According to r2SCAN, substitutional S on Ti sites at the (101) twin boundary of C54-TiSi2 (most stable site, one solute atom per 0.80 nm², with a the shortest axis and c the longest) has a shortest S-Si distance from the solute of 2.15 Å, a shortest S-Ti distance from the solute of 2.62 Å, a Bader charge of the S solute of -1.47 e and a Voronoi volume of the S solute of 15.2 Å³. At the r2SCAN level, S substituting for W at the coincidence interface of tetragonal WSi2(110) with Si-terminated 3C-SiC(111) (most stable site, one solute atom per 0.71 nm², matched at 4:9 surface cells, rotated by 0.2°, SiC strained by -1.7% and -2.5%) (remark: an idealized interface, with no sites tried inside the SiC) shows a shortest S-Si distance from the solute of 2.17 Å, a shortest S-C distance from the solute of 2.91 Å, a Bader charge of the S solute of -1.58 e and a Voronoi volume of the S solute of 15.6 Å³. At the r2SCAN level, S substitution for Mo at the (114)[1-10] symmetric tilt GB in C11b-type MoSi2 (most stable site, one solute atom per 0.81 nm²) shows a shortest S-Si distance from the solute of 2.09 Å, a shortest S-Mo distance from the solute of 2.46 Å, a Bader charge of the S solute of -1.28 e and a Voronoi volume of the S solute of 15.8 Å³.